Calculated properties

## NbV2Sb (P42/mmc)
r²SCAN results
remark: The state that began with all its spins parallel has lost its moments, and lies 3.4 meV per spin above this order in r2SCAN, which is far less than parallel spins do in the model. So its spins don't follow the model, and none of these values can be relied on
Curie–Weiss temperature: -791 K

## FeNiPt3 (C2/c)
r²SCAN + spin-orbit coupling results
orbital moment μ_L of Fe with magnetisation parallel to [4 0 −1]: 0.072 μ_B
orbital moment μ_L of Ni with magnetisation parallel to [4 0 −1]: 0.027 μ_B
Fe orbital moment for magnetization along the b axis: 0.079 μ_B
Ni orbital moment for magnetization along the b axis: 0.014 μ_B